Simulation summary

1. CuInO₂ (P3m1, No. 156), (11-20) slab, t_film = 7.0 Å: r2SCAN D(E) averaged from about 0.2 eV below to about 0.2 eV above EF 0.578 states/eV per atom
2. LuZr (Cm, No. 8), (010) slab, t_film = 6.6 Å: PET-OMat-S (machine-learned potential) surface energy σ 1.22 J/m²
3. ordered Hf₀.₇₅Zr₀.₂₅C (Pm-3m, No. 221): r2SCAN+rVV10 D(E) averaged from about 0.4 eV below to about 0.4 eV above EF 0.125 states/eV per atom
4. PtS₄Se₄Sn₂Zr, neutral antisite tin on the selenium sublattice (Sn(Se)) (next to 2 Sn and 1 Zr) in a sheet, simulation box of 36 atoms: HSE06 (remark: doubtful: the step to a band edge, which was taken from another method's bands, may not hold here) valence band maximum below the vacuum level 5.01 eV